DFT results

compound & symmetry & theory & heat of formation [eV/atom] \\
\hline
Ba3 Pd2 Zn3 & Cmcm, No. 63 & DFT-r2SCAN & -0.4 \\
B4 Gd1 O12 Sc3 & P-1, No. 2 & DFT-r2SCAN & -3.3 \\
Cl8 K5 Rb3 & R-3m, No. 166 & r²SCAN+rVV10 & -2.3 \\
Y3VO5(OH)3 & P21/m & r²SCAN+U & -2.9 \\
O15 Pd4 Sr7 & Pc, No. 7 & DFT-r2SCAN & -2.0 \\
F1 H3 Sr2 & Pmc2$_{1}$, No. 26 & DFT-r2SCAN & -1.5 \\
Sc6 Se2 Si1 Te3 & C2/m, No. 12 & DFT-r2SCAN & -1.4 \\
MnVSe4 & C2/m & r²SCAN+rVV10 & -0.8 \\